| Crystal | Space group | Functional | C13 [GPa] | C33 [GPa] | C44 [GPa] | Poisson's ratio (Hill) | v<sub>L</sub> (polycrystal) [km/s] | Transverse wave speed c<sub>T</sub> in a polycrystalline solid [km/s] |
|---|---|---|---|---|---|---|---|---|
| Ag1 Lu1 Pd2 | P4/mmm, no. 123 | HSE06 | 94.79 | 182.6 | 51.59 | 0.322 | 3.963 | 2.029 |